Simulation summary

Formula, Space group, System, Functional, Remark, Defect formation enthalpy ΔHf [eV]
MnFrBr3, P63/mmc, "neutral interstitial manganese, 30-atom cell, from the pure elements", TM, not the ground state; doubtful: it includes the strain energy of another functional's geometry, 3.55
GaAuY4O, P21/m, "neutral gold vacancy, 28-atom cell, from the pure elements", HSE06, doubtful: it includes the strain energy of another functional's geometry, 3.13
Ga4Pt3Y, P4/mmm, "neutral yttrium vacancy, 32-atom cell, from the pure elements", r2SCAN, -, 4.28
Ir3RhAl6, P3m1, "neutral Al vacancy (site 3 of 6), 30-atom cell, from the pure elements", vdW-DF2, -, 2.47